A neutral manganese-on-zirconium antisite (Mn<sub>Zr</sub>) (13-fold site) in Zr<sub>3</sub>Mn<sub>2</sub>Au intermetallic in P4/mmm, No. 123 (24-atom cell) was studied in PBEsol+DMFT, where its highest long-lived on-site d-electron moment in the paramagnetic (PM) phase equals 3.583 μ_B and its maximum short-time (τ = 0) d-shell moment equals 3.723 μ_B. phi-Mn<sub>3</sub>Al<sub>10</sub> was studied in PBEsol+DMFT, where its highest long-lived on-site d-electron moment in the paramagnetic (PM) phase equals 0.822 μ_B and its maximum short-time (τ = 0) d-shell moment equals 2.059 μ_B. A neutral aluminum vacancy (V<sub>Al</sub>) in HfIrCoAl intermetallic in F-43m, No. 216 (32-atom cell) was studied in PBEsol+DMFT, where its highest long-lived on-site d-electron moment in the paramagnetic (PM) phase equals 0.593 μ_B and its maximum short-time (τ = 0) d-shell moment equals 1.491 μ_B. A (111) film of Cr2Pt6B (about 14 Å thick (on the ordered crystal's own axes)) was studied in PBEsol+DMFT, where its highest long-lived on-site d-electron moment in the paramagnetic (PM) phase equals 4.322 μ_B and its maximum short-time (τ = 0) d-shell moment equals 4.413 μ_B.